Computed values

ferroelectric orthorhombic hafnia, F–Si complex (F_O–Si_Hf), charge 0, spin 1/2, on the O site with 3 Hf at a mean 2.10 Å, about C1 symmetry, nucleus: O with 3 Hf at 2.06 to 2.11 Å, 3.0 Å from the atom with the most spin; hybrid DFT (HSE06) (remark: this charge is never the stable one; the electron may be partly the host's own); atomic p spin population ρp (PAW sphere) 0.016 electrons
theta-aluminum oxide, Mg on the Al site, charge 0, spin 1/2, on the Al site with 6 O at a mean 1.93 Å, about C1 symmetry, nucleus: O with 3 Al at 1.77 to 1.89 Å, 3.08 Å from the atom with the most spin; hybrid DFT (HSE06) (remark: HSE06, which gave the structure, may spread the hole too far); atomic p spin population ρp (PAW sphere) 0.018 electrons
h-boron nitride, N–vacancy complex (N_B–V_B), at the measured lattice, charge -2, spin 1/2, about C1 symmetry, nucleus: N with 1 N at 1.42 Å and 2 B at 1.44 to 1.47 Å, 1.42 Å from the atom with the most spin; hybrid DFT (HSE06); atomic p spin population ρp (PAW sphere) 0.011 electrons
m-zirconium dioxide, C–Hf complex (C_O–Hf_Zr), charge -1, spin 1/2, on the O site with 4 Zr at a mean 2.21 Å, about C1 symmetry, nucleus: O with 4 Zr at 2.13 to 2.32 Å, 2.7 Å from the atom with the most spin; hybrid DFT (HSE06) (remark: this charge is never the stable one); atomic p spin population ρp (PAW sphere) 0.025 electrons